First-principles data

cubic CaNi4Mn3O12 (space group Im-3)
functional: r2SCAN
theoretical density: 5.61 g cm⁻³
decomposition energy ΔEd (compound minus competing phases): 144 meV per atom
crystal binding energy relative to isolated atoms: 4.88 eV per atom
D(EF): 0.14 per eV per atom

rhombohedral MnO (space group R-3m)
functional: PBE
theoretical density: 5.41 g cm⁻³
decomposition energy ΔEd (compound minus competing phases): 155 meV per atom
crystal binding energy relative to isolated atoms: 4.77 eV per atom
experiment: MnO (Fm-3m): cohesive energy 918.8 kJ/mol (atomization enthalpy from thermochemical formation enthalpies); MnO (manganosite, Fm-3m): density 5.364 g/cm³ (printed as specific gravity)

monoclinic Sr2FeSbO6 (space group C2/m)
functional: r²SCAN+U
theoretical density: 5.97 g cm⁻³
decomposition energy ΔEd (compound minus competing phases): -41 meV per atom

double perovskite Sr2CaIrO6
functional: r2SCAN
theoretical density: 6.07 g cm⁻³
decomposition energy ΔEd (compound minus competing phases): -51 meV per atom
crystal binding energy relative to isolated atoms: 5.35 eV per atom